[transition-state theory on optB88-vdW//r2SCAN+rVV10 (no better than guessing on published processes)] WO3 (amorphous, OH: 4.1 nm⁻², W native oxide model) vs HfO2 (amorphous, OH: 6.7 nm⁻²), initial uptake of tetrakis(dimethylamido)hafnium after the inhibitor butanethiol (100 Pa; a full layer wherever it stays), 10 Pa precursor partial pressure (remark: r2SCAN+rVV10 missed its lab check on sticking probabilities; first steps on ideal surfaces, not a film's selectivity; one patch of a glass that a learned potential made; the limits are for a further step that takes 1 s or no time; this approach missed its lab check on selectivity; uptake on HfO2 may be too low; uptake on oxidised W is rough): log₁₀ of uptake rate on oxidized W over HfO2 (lower limit, 150 °C) = 0.0, log₁₀ of uptake rate on oxidized W over HfO2 (lower limit, 250 °C) = 0.0, log₁₀ of uptake rate on oxidized W over HfO2 (lower limit, 350 °C) = 0.0, upper limit of the base-10 logarithm of the uptake rate on oxidised tungsten relative to HfO2 at 150 °C = 3.3, upper limit of the base-10 logarithm of the uptake rate on oxidised tungsten relative to HfO2 at 250 °C = 4.9, upper limit of the base-10 logarithm of the uptake rate on oxidised tungsten relative to HfO2 at 350 °C = 5.9